Calculated properties

## PtNiCu2 in #139
vdW-DF2 results
remark: without LO-TO splitting
top optical phonon: 198 cm⁻¹